First-principles data

Within SevenNet-l3i5+D3(BJ) (machine-learned potential), rhombohedral Sb₈S₉ in R3̄m, #166 (under uniaxial strain of -2.4% in the [11̄00] direction) is found to have a V/N of 23.8 Å³/atom. orthorhombic CoPd₂ in Cmcm, #63 (FM configuration) was studied in WC, where its V/N equals 13.5 Å³/atom.